hexagonal Rh3ZrGe2 (P63/mmc); vdW-DF3-opt2; average DOS within approximately ±0.4 eV of the Fermi level 0.372 states/eV per atom
SmMn6Ge6 (P6/mmm); PBEsol (remark: doubtful); average DOS within approximately ±0.4 eV of the Fermi level 1.138 states/eV per atom; spin polarization near E_F -32.00 %; largest atomic spin magnetic moment 5.412 Bohr magnetons